formula  space group  case  functional  average electron effective mass [mₑ]
KLaSn2O6  I-42m  -  PBEsol+D3  0.29
Tl₂ClI  Amm2, No. 38  -  LDA  0.49
KCaCO3F  P-6m2  +2% biaxial strain in the (0001) plane, other dimensions held  revTPSS  0.61
Ge₂SbScS₅  P3m1, No. 156  -  rev-vdW-DF2  0.77
SnSi₂O₆  C222, No. 21  lattice parameters set to GeSi₂O₆ values  PBE  0.67
ScGaN₂  P4̄m2, No. 115  [100] axis strained uniaxially by +4.5%  PBEsol  0.29
MgAg₂SiS₄  I4̄, No. 82  -  MS2  0.25
Ba2ZrPbO6  Fm-3m  +1.5% biaxial strain in the (111) plane  PBEsol  0.37
HfSi5C6  P3m1  -  r2SCAN  0.91
Ge₃Si₃N₈  R3, No. 146  -4.5% (0001) biaxial strain, out-of-plane dimension fixed  GLLB-SC  0.40
Si₂GeO₆  C2, No. 5  -  LDA  0.52
BiSbSe₂Te  R3m, No. 160  -  PBE+D3  0.12